Calculated properties

We ran rev-vdW-DF2 on an atom of iodine bound to the silicon-terminated (111) face of NiSi2 already covered with 1.7 PF3 units per square nanometer (slab cell with a surface area of 1.15 nm²) (remark: an adsorbed state may be short-lived) and found that its shortest bond from adsorbate I to surface Si is 2.52 Å.